{"formula": "Y₃CI₄", "sg": "P2₁/m", "xc": "r²SCAN+rVV10", "net magnetization [Bohr magnetons per atom]": 0.00}